Mg6As in Pmmn by DFT (r2SCAN) => formation energy -0.23 eV per atom
Mn$_6$MoSc$_2$ in I4$_1$/amd by DFT (r2SCAN) => G 62 GPa, Young's modulus 144 GPa
TeF$_4$ in P2$_1$2$_1$2$_1$ by r2SCAN+rVV10 => mass per unit volume 4.78 g/cm^3, energy above the lowest-energy combination of other phases -196 meV per atom, E$_{coh}$ per atom 3.48 eV per atom [experiment: density 4.21 g/cm³]
RuTi$_2$O$_6$ in P2$_1$/c by r2SCAN+U => mass per unit volume 5.12 g/cm^3, energy above the lowest-energy combination of other phases 21 meV per atom
Hf3Nb5S4 in C2/m by DFT (r2SCAN) => bulk modulus B$_0$ 76 GPa
FeCrGe in Pbcm by DFT (r2SCAN) => site magnetic moment (max.) 2.93 μB, volume magnetization μ$_{0M}$ 0.00 T, absolute spin polarisation at the Fermi level 0.00 %, magnetic energy difference ΔE = E$_{other}$ − E$_{FM}$ (lowest-energy other order) -42 meV per magnetic atom
YCuNiS4 in Pc by r2SCAN+rVV10 => magnetization M 0.00 μ_B/atom
Sn$_3$InMgCs$_3$ in P2$_1$2$_1$2$_1$ by DFT (r2SCAN) => magnetization M 0.00 μ_B/atom